With HSE06-D3(BJ)//r2SCAN+rVV10, we obtain for the etch step (*O)SiF3 + F(g) → *O• + SiF4(g) (F• breaking the last Si-O back bond, from the Si side; once the site has reacted with 1 HF) on non-crystalline SiO2 with 4.1 F atoms per square nanometre (Si site, starting bonds (Å): F 1.56, F 1.56, F 1.57, O 1.60, cell 1.45 nm²) (remark: not checked against measurements; one patch of a glass that a learned potential made; one site of one small amorphous model; the surface is metastable, as it has a lower form) an adsorption energy before reaction (negative if bound) of -0.05 eV, an overall reaction energy, separated reactants to separated products of -0.54 eV, a reaction energy before product desorption, relative to the separated reactants of -0.80 eV and an E_des(product) of 0.25 eV.